Calculated properties

alpha-cristobalite SiO$_{2}$ (101) surface carrying 4.9 × 10¹⁴ single silanols/cm², band of the bend of OH bonded to Si (mixed with the Si-O stretch of OH bonded to Si; 3 modes per cell) at the reacting site after the step O-HfCl3* + O → O-HfOCl2* + Cl (earlier: HfCl4 binds at O-H and loses Cl as HCl), cell area 1.6 nm²; r2SCAN+rVV10 (remark: such values missed their lab check in r2SCAN+rVV10; the product may have lower forms); min. harmonic freq. in the band 871 cm-1; harmonic wavenumber of the highest mode in the band 920 cm-1